First-principles data

Crystal; Space group; Case; Functional; Result
C14H14BrNO2; Cc; -; r²SCAN+rVV10; "size of the Br NMR quadrupolar coupling C_Q 527 MHz; highest Br NQR frequency 264 MHz"
Pd3AuSn2; Pmc21; 119Sn Mössbauer spectrum; DFT (r2SCAN); mean isomer shift δ with respect to CaSnO3 or SnO2 1.62 mm/s
Ca1 Ge1 Pd1 Zn2; Imm2, No. 44; -; DFT (r2SCAN); "plasma frequency 5.48 eV; root mean square (RMS) electron velocity on the Fermi surface 6.75 ×10⁵ m/s; figure of merit ρ_0λ 11.7 ×10⁻¹⁶ Ω m²; lowest Drude plasma frequency 5.03 eV; max. plasma freq. 5.83 eV; ρλ product along the best axis 10.9 ×10⁻¹⁶ Ω m²"
B2 Ir1 N2 Ni1 Y2; P-4m2, No. 115; -; DFT (r2SCAN); resistivity–mean free path product along the worst axis 15.3 ×10⁻¹⁶ Ω m²
O1 S3 Sc8 Se4; R-3m, No. 166; -; DFT (r2SCAN); electronic DOS at the Fermi energy 0.37 per eV per atom
Nb6InBi; Pm-3; -; DFT (r2SCAN); mean atomic volume 19 A^3/atom
Mg3Au5; Cmmm; -; DFT (r2SCAN); "ε_2 at 0.5 eV excluding the intraband (Drude) term 76; ε_2 at 0.75 eV excluding the intraband (Drude) term 62; ε_2 at 1 eV excluding the intraband (Drude) term 41; ε_2 at 1.25 eV excluding the intraband (Drude) term 28; ε_2 at 1.5 eV excluding the intraband (Drude) term 25; ε_2 at 2 eV excluding the intraband (Drude) term 14"
Ag1 Pd6 W1; P4/mmm, No. 123; -; DFT (r2SCAN); "Pd–Pd nearest-neighbor distance 2.70 Å; d_NN(W–Pd) 2.70 Å; d_NN(Pd–Ag) 2.78 Å"
rock-salt HfN; Fm-3m; -; DFT (r2SCAN); "lightness in the CIE L*a*b* color space 97; a* coordinate in CIELAB color space -1; CIELAB b* 5; chroma (C*_ab) 5"
F8 K1 Np1 Tl2; I-4m2, No. 119; -; DFT (r2SCAN); E_form -3.0 eV/atom
Li3TbY2Se6; C2/m; -; DFT (r2SCAN); "d_NN(Li–Se) 2.84 Å; d_NN(Y–Se) 2.86 Å; d_NN(Tb–Se) 2.87 Å"
BaNiO2; Cmcm; -; r²SCAN + SOC; "SOC-induced valence-band spin splitting 0.00 meV; valence-band spin-splitting constant 0.00 eV Å; conduction band spin-splitting energy 0.00 meV; coefficient α of the linear-in-k spin splitting in the conduction band 0.00 eV Å"
Cu1 La4 Te3; Cmmm, No. 65; -; r²SCAN+rVV10; E_form -1.4 eV/atom
Ni4PtIn; F-43m; -; DFT (r2SCAN); "ε_2 at 3 eV excluding the intraband (Drude) term 10; ε_2 at 5 eV excluding the intraband (Drude) term 5.4"
Co1 Ge1 N1 O1; P4/mmm, No. 123; -; DFT (r2SCAN); resistivity–mean free path product along the worst axis 44.8 ×10⁻¹⁶ Ω m²
Co1 La1 N1 P1; P4/nmm, No. 129; -; DFT (r2SCAN); "lightness in the CIE L*a*b* color space 63; a* coordinate in CIELAB color space -5; CIELAB b* -5; chroma (C*_ab) 7"